Simulation summary

When bulk diffusion of Co in Cu is calculated with r2SCAN+rVV10 (remark: the same calculation in r2SCAN missed its lab check), the energy of the substitutional Co above the most stable state of Co there is 0.00 eV and the energy of the pair of substitutional Co and a vacancy on Cu sites above the most stable state of Co there is 1.25 eV.